cubic PbF2 (110)/tetragonal AgGaSe2 (101) was studied in r2SCAN+rVV10 with HSE06 band edges, where its band offset VBM(PbF2) − VBM(AgGaSe2) equals -2.80 eV and its band offset CBM(PbF2) − CBM(AgGaSe2) equals 1.24 eV.
Within r2SCAN+rVV10, the rock-salt NbN (100)/tetragonal Sr4As2O (001) interface is found to have a shortest distance across the interface of 2.60 angstrom and an interfacial dipole shift of 0.820 eV.
GaAs (110) covered by TaSi2 was studied in DFT (r2SCAN), where its interfacial energy equals 1.51 J/m^2.
the cubic ScS (100)/SiO2 (001) [I-42d] interface, fit 2 was studied in r2SCAN+rVV10, where its shortest distance across the interface equals 1.88 angstrom.
Within r2SCAN+rVV10 with HSE06 band edges, a bilayer with PbI2 on top of InSe (remark: this method failed a lab check: barrier for holes) is found to have a band offset VBM(InSe) − VBM(PbI2) of 0.344 eV.
Within r2SCAN+rVV10 with HSE06 band edges, the ZnTiO3 (10−14)/Cu (111) interface is found to have an n-type Schottky barrier of 1.59 eV.
Within r2SCAN+rVV10 with HSE06 band edges, the SrO-ended SrTiO3 (001)/Sn (100) interface is found to have an n-type Schottky barrier of 0.681 eV.
Within r2SCAN+rVV10, the half-Heusler LiAlSi (110)/zircon-type HfSiO4 (100) interface is found to have a work of separation per unit area of 1.15 J/m^2, a shortest distance across the interface of 1.97 angstrom and an interfacial dipole shift of 0.105 eV.
a tetragonal NbRu (101)/low-BaSi2O5 (100) Schottky contact was studied in r2SCAN+rVV10 with HSE06 band edges (remark: this method failed a lab check: a barrier's change between two metals on one substrate), where its n-type Schottky barrier equals 1.06 eV and its p-type Schottky barrier equals 5.62 eV.
Within r2SCAN+rVV10 with HSE06 band edges, a hexagonal MoP (0001)/pyroxene-type BiGaO3 (001) Schottky contact, fit 2 (remark: this method failed a lab check: a barrier's change between two metals on one substrate) is found to have an n-type Schottky barrier of 0.957 eV and a p-type Schottky barrier of 1.98 eV.
trigonal ZrS2 (0001)/cubic PbS (111) was studied in r2SCAN+rVV10 with HSE06 band edges, where its band offset VBM(ZrS2) − VBM(PbS) equals -1.46 eV and its band offset CBM(ZrS2) − CBM(PbS) equals -0.229 eV.
Within r2SCAN+rVV10 with HSE06 band edges, cubic Si (100)/hexagonal BeO (10-10) is found to have a band offset VBM(Si) − VBM(BeO) of 4.77 eV and a band offset CBM(Si) − CBM(BeO) of -3.71 eV.
the In0.125Al0.1875Ga0.6875As0.5Sb0.5/InAs heterojunction, (001) orientation, at the in-plane lattice constant of InAs was studied in HSE06 + spin-orbit coupling, where its band offset CBM(InAs) − CBM(In0.125Al0.1875Ga0.6875As0.5Sb0.5) equals -0.611 eV, its band offset VBM(In0.125Al0.1875Ga0.6875As0.5Sb0.5) − VBM(InAs) equals 0.340 eV, its theoretical band gap of In0.125Al0.1875Ga0.6875As0.5Sb0.5 equals 0.571 eV and its theoretical band gap of InAs equals 0.300 eV.
Within r2SCAN+rVV10 with HSE06 band edges, a rock-salt NbN (100)/cubic KZnF3 (100) Schottky contact (remark: this method failed a lab check: a barrier's change between two metals on one substrate) is found to have an n-type Schottky barrier of 1.38 eV and a p-type Schottky barrier of 5.00 eV.
In0.25Al0.5Ga0.25N/AlN on GaN(0001) was studied in HSE06 + spin-orbit coupling (remark: this method failed a lab check: barrier for holes), where its band offset VBM(In0.25Al0.5Ga0.25N) − VBM(AlN) equals 0.578 eV.
Within r2SCAN+rVV10, the LiTaO3 (10−10)/Ag (111) interface (remark: this method failed a lab check: a work of adhesion's change between two substrates) is found to have an interface separation energy of 0.620 J/m^2, a work of adhesion (capped at twice the metal surface energy) of 0.625 J/m^2 and an angle of contact of 120 °.